Calculated properties

[HSE06+SOC] Ge2SeS3 (Cm), holes: thermoelectric power (TEP) at 300 K with doping of 1e+18 per cubic centimetre = 666 μV/K, thermoelectric power (TEP) at 300 K with doping of 1e+19 per cubic centimetre = 468 μV/K, thermoelectric power (TEP) at 300 K with doping of 1e+20 per cubic centimetre = 276 μV/K, thermoelectric power (TEP) at 300 K with doping of 1e+21 per cubic centimetre = 111 μV/K
[HSE06+SOC] orthorhombic niobium dioxide fluoride (NbO2F) (#46), holes in the valence band: thermoelectric power (TEP) at 300 K with doping of 1e+18 per cubic centimetre = 733 μV/K, thermoelectric power (TEP) at 300 K with doping of 1e+19 per cubic centimetre = 535 μV/K, thermoelectric power (TEP) at 300 K with doping of 1e+20 per cubic centimetre = 337 μV/K, thermoelectric power (TEP) at 300 K with doping of 1e+21 per cubic centimetre = 145 μV/K
[r2SCAN+SOC] orthorhombic Mg2ZnF6 (#58), electron carriers: thermoelectric power (TEP) at 300 K with doping of 1e+18 per cubic centimetre = -418 μV/K, thermoelectric power (TEP) at 300 K with doping of 1e+19 per cubic centimetre = -226 μV/K, thermoelectric power (TEP) at 300 K with doping of 1e+20 per cubic centimetre = -75 μV/K
[HSE06+SOC] Au2SeS (Cm), electrons: thermoelectric power (TEP) at 300 K with doping of 1e+18 per cubic centimetre = -427 μV/K, thermoelectric power (TEP) at 300 K with doping of 1e+19 per cubic centimetre = -238 μV/K, thermoelectric power (TEP) at 300 K with doping of 1e+20 per cubic centimetre = -92 μV/K, thermoelectric power (TEP) at 300 K with doping of 1e+21 per cubic centimetre = -21 μV/K
[r2SCAN+SOC] tetragonal ordered Mg0.25Zn0.75S (#121), holes in the valence band: thermoelectric power (TEP) at 300 K with doping of 1e+18 per cubic centimetre = 606 μV/K, thermoelectric power (TEP) at 300 K with doping of 1e+19 per cubic centimetre = 409 μV/K, thermoelectric power (TEP) at 300 K with doping of 1e+20 per cubic centimetre = 224 μV/K, thermoelectric power (TEP) at 300 K with doping of 1e+21 per cubic centimetre = 79 μV/K
[r2SCAN+SOC] Pb2(C2O4)Cl2 (C2/m), holes: thermoelectric power (TEP) at 300 K with doping of 1e+18 per cubic centimetre = 720 μV/K, thermoelectric power (TEP) at 300 K with doping of 1e+19 per cubic centimetre = 522 μV/K, thermoelectric power (TEP) at 300 K with doping of 1e+20 per cubic centimetre = 325 μV/K, thermoelectric power (TEP) at 300 K with doping of 1e+21 per cubic centimetre = 142 μV/K
[r2SCAN+SOC] CdIn4P4S (R3m), electrons: thermoelectric power (TEP) at 300 K with doping of 1e+18 per cubic centimetre = -196 μV/K, thermoelectric power (TEP) at 300 K with doping of 1e+19 per cubic centimetre = -64 μV/K
[r2SCAN+SOC] Cu2HgSnTe3Se (Cm), electrons (remark: The undoped crystal's own electrons and holes change the coefficient by 10 μV/K or more up to 10¹⁹ per cm³ at 300 K, up to 10²⁰ at 600 K and up to 10²⁰ at 900 K, and the second set's often at heavier doping and lower temperature too. Those values, of which some even have their sign reversed, hang on the overlap, and on giving electrons and holes the same relaxation time. r2SCAN can close a real gap. HSE06 gives these bands a gap of 0.15 eV): thermoelectric power (TEP) at 300 K with doping of 1e+18 per cubic centimetre = 6 μV/K, thermoelectric power (TEP) at 300 K with doping of 1e+19 per cubic centimetre = 1 μV/K, thermoelectric power (TEP) at 300 K with doping of 1e+20 per cubic centimetre = -44 μV/K, thermoelectric power (TEP) at 300 K with doping of 1e+21 per cubic centimetre = -16 μV/K
[HSE06+SOC] tetragonal yttrium tetraboride (YB4) (#127), electron carriers: thermoelectric power (TEP) at 300 K with doping of 1e+18 per cubic centimetre = 2 μV/K, thermoelectric power (TEP) at 300 K with doping of 1e+19 per cubic centimetre = 2 μV/K, thermoelectric power (TEP) at 300 K with doping of 1e+20 per cubic centimetre = 3 μV/K, thermoelectric power (TEP) at 300 K with doping of 1e+21 per cubic centimetre = -2 μV/K
[HSE06+SOC] BaSnSi2O6 (Cmcm), holes (remark: The holes are so heavy that they may hop rather than move in bands, which the calculation assumes): thermoelectric power (TEP) at 300 K with doping of 1e+18 per cubic centimetre = 733 μV/K, thermoelectric power (TEP) at 300 K with doping of 1e+19 per cubic centimetre = 535 μV/K, thermoelectric power (TEP) at 300 K with doping of 1e+20 per cubic centimetre = 337 μV/K, thermoelectric power (TEP) at 300 K with doping of 1e+21 per cubic centimetre = 142 μV/K
[r2SCAN+SOC] orthorhombic silver tetrachloropalladate(II) (Ag2PdCl4) (#64), electron carriers (remark: The undoped crystal's own electrons and holes change the coefficient by 10 μV/K or more up to 10¹⁹ per cm³ at 900 K, and the second set's often at heavier doping and lower temperature too. Those values, of which some even have their sign reversed, hang on the gap, and on giving electrons and holes the same relaxation time. r2SCAN usually makes a gap too narrow. HSE06 gives these bands a gap of 2.32 eV): thermoelectric power (TEP) at 300 K with doping of 1e+18 per cubic centimetre = -689 μV/K, thermoelectric power (TEP) at 300 K with doping of 1e+19 per cubic centimetre = -491 μV/K, thermoelectric power (TEP) at 300 K with doping of 1e+20 per cubic centimetre = -297 μV/K, thermoelectric power (TEP) at 300 K with doping of 1e+21 per cubic centimetre = -122 μV/K
[r2SCAN+SOC] rhombohedral caesium cadmium nitrite (CsCd(NO2)3) (#146), electron carriers (remark: The electrons are so heavy that they may hop rather than move in bands, which the calculation assumes): thermoelectric power (TEP) at 300 K with doping of 1e+18 per cubic centimetre = -855 μV/K, thermoelectric power (TEP) at 300 K with doping of 1e+19 per cubic centimetre = -656 μV/K, thermoelectric power (TEP) at 300 K with doping of 1e+20 per cubic centimetre = -458 μV/K, thermoelectric power (TEP) at 300 K with doping of 1e+21 per cubic centimetre = -259 μV/K